Calculated properties

formula	symmetry	theory	static k value
Na2KSbO4	I-42m	r2SCAN+D3(BJ)	6.6